PBEsol run on a-SiO2 with 4.1 surface OH sites per nm², band of the symmetric C-H stretch of CH3 bonded to O (the lower in wavenumber of 2 such; one mode per cell) at the reacting site after the step O-H* + O-Hf(OMe)3* → (O)2Hf(OMe)2* + MeOH (earlier: Hf(OMe)4 monomer binds at O-H and loses OMe as MeOH), simulation cell of 1.5 nm² (remark: not checked against measurements; one small patch, and a learned potential made the glass; the product may have lower forms; rough, from few k-points) finished: absolute IR intensity A per cell (E ∥ surface, both directions summed) = 92 km/mol
PBEsol run on Si(110) surface with all other sites capped by H, band of the Si-H stretch of SiH bonded to Ge and two Si (one mode per cell) beside the reacting site before the step SiH2Cl2(g) → SiH2Cl* + Cl* (at two bonded surface atoms (bare Si and bare Ge)), simulation cell of 1.3 nm² (remark: not checked against measurements) finished: infrared band strength per cell for out-of-plane polarisation = 6.6 km/mol
PBEsol run on β-Si3N4(0001) functionalized with NH2 at 6.0/nm² and NH at 6.0/nm², band of the N-H stretch of NH bonded to two Si (one mode per cell) at the reacting site after the step N-H* + B2H6 → N-B2H5* + H2, simulation cell of 1.5 nm² (remark: not checked against measurements; the product may have lower forms; rough, from few k-points) finished: absolute IR intensity A per cell (E ∥ surface, both directions summed) = 35 km/mol